3C-SiC (F-43m), Ni on Si's site, 3C polytype, charge 0, spin 1, about Cs symmetry, nucleus: Si with 4 C at 1.88 to 1.90 Å, 3.1 Å from the atom with the most spin, mean of 2 alike; r2SCAN on HSE06 geometries; Voronoi atomic spin population ρ: 0.010 electrons